With PBEsol, we obtain for hexagonal Sr₅Bi₃ (space group P6₃/mcm) (+0.75% uniaxial deformation along [11̄00]) a volume of 37 Å³/atom.